Calculated properties

Pt₄C (space group Pm-3m) by LDA → Fermi-level density of states 1.061 states/eV per atom
Al (space group Fm-3m), -2.4% biaxial strain in the (110) plane by r2SCAN → Fermi-level density of states 0.368 states/eV per atom, mean Fermi velocity ⟨vF⟩ 15.39 10⁵ m/s
cubic SrNbO₃ by RPBE → Fermi-level density of states 0.237 states/eV per atom
Mn (space group Fm-3m), relaxed from Fmmm by PBE → Fermi-level density of states 1.535 states/eV per atom, mean Fermi velocity ⟨vF⟩ 3.970 10⁵ m/s, ΔE vs. FCC 0.00 meV per atom
TiGe₂ (space group Immm), constrained to the TiSi₂ lattice by RPBE → Fermi-level density of states 0.479 states/eV per atom, mean Fermi velocity ⟨vF⟩ 6.339 10⁵ m/s
TaZn₂ (space group Fd-3m), constrained to the HfZn₂ lattice by r2SCAN+SOC → Fermi-level density of states 0.462 states/eV per atom, modulus of rigidity (Hill average) 74.75 GPa, Hill Young's modulus EH 180.8 GPa, c11 213.8 GPa, c12 48.69 GPa, c44 69.96 GPa
FePt3B4 (space group Pm), on the lattice of FeNi3B4 by PBEsol → Fermi-level density of states 0.292 states/eV per atom
Ni₂AgSn (space group Fm-3m), +2.4% biaxial strain in (111), no Poisson relaxation by revPBE → Fermi-level density of states 0.629 states/eV per atom, mean Fermi velocity ⟨vF⟩ 5.729 10⁵ m/s
VSi (space group Fm-3m) by PBE → Fermi-level density of states 0.956 states/eV per atom, mean Fermi velocity ⟨vF⟩ 3.738 10⁵ m/s
CoTe₂ (space group P6₃/mmc) by LDA → Fermi-level density of states 0.720 states/eV per atom
Y₆GaC₂Pb (space group P4/mmm) by revPBE → Fermi-level density of states 0.316 states/eV per atom
PtTe2 (space group P-3m1) by PBE → Fermi-level density of states 0.450 states/eV per atom
ZrTiH₄ (space group C2/m) by PBEsol → Fermi-level density of states 0.259 states/eV per atom
Mn₃Pt (space group P6₃/mmc), uniaxially strained by +3% along [1-100] by revPBE → Fermi-level density of states 0.487 states/eV per atom
MoReTe4 (space group P-6m2), at 3 GPa by optB86b-vdW (remark: doubtful: the k-mesh, or the interpolation on it, may be too coarse) → Fermi-level density of states 0.664 states/eV per atom
Ge₂Ga₂Te₅ (space group P-3m1), 2 GPa by r2SCAN → Fermi-level density of states 0.324 states/eV per atom
NbMoS₄ (space group P-6m2), 0.5 GPa by PBE+D3(BJ) → Fermi-level density of states 0.430 states/eV per atom
CuZn7C2 (space group P4/mmm), on the lattice of CuMn7C2 by AM05 (remark: doubtful) → Fermi-level density of states 0.304 states/eV per atom
LaB₆ (space group Pm-3m) by r2SCAN → Fermi-level density of states 0.123 states/eV per atom
LaYPt4Ga4 (space group P4mm) by r2SCAN (remark: doubtful) → Fermi-level density of states 0.568 states/eV per atom
NaS (space group F-43m) by LDA → Fermi-level density of states 3.553 states/eV per atom, mean Fermi velocity ⟨vF⟩ 1.246 10⁵ m/s
Ta3NbC4 (space group Pm-3m), +1.6% biaxial strain in the (001) plane by PBEsol → Fermi-level density of states 0.348 states/eV per atom
VTaMoC₃ (space group P3m1) by LDA (VWN) → Fermi-level density of states 0.519 states/eV per atom
La2NiZnSe6 (space group R-3) by PBE+U → Fermi-level density of states 0.523 states/eV per atom
Pd₂HgAg (space group C2/m), (010)-plane biaxial strain: -2% by r2SCAN → Fermi-level density of states 0.396 states/eV per atom, energy difference ΔE with respect to the unstrained lattice 6.954 meV per atom, ⟨σ∥⟩ (tension positive) -2.879 GPa
RbYCr2O6 (space group P4/mmm), -3.6% uniaxial strain along [100] by r2SCAN → Fermi-level density of states 0.409 states/eV per atom, spin polarization near EF 100 %, largest on-site spin moment 1.729 Bohr magnetons
PtSeTe (space group P3m1), 1 GPa by LDA (VWN) → Fermi-level density of states 0.358 states/eV per atom
FeTi₂S₂Se₂ (space group C2/m) by GFN1-xTB (tight binding) (remark: doubtful: it relaxed to a cell whose proportions differ from the given one's by over 8%) → Fermi-level density of states 2.322 states/eV per atom
Zr3N (space group R-3c), -2.25% biaxial strain in the (0001) plane, other dimensions held by LDA (VWN) → Fermi-level density of states 0.850 states/eV per atom
FeNbSe₄ (space group Cm), (100)-plane biaxial strain: +1% by PBE+rVV10L → Fermi-level density of states 0.323 states/eV per atom
rock salt LuSe by LDA → Fermi-level density of states 0.455 states/eV per atom, mean Fermi velocity ⟨vF⟩ 8.982 10⁵ m/s
rock salt CuO, 8 GPa by PBEsol → Fermi-level density of states 0.678 states/eV per atom, mean Fermi velocity ⟨vF⟩ 4.926 10⁵ m/s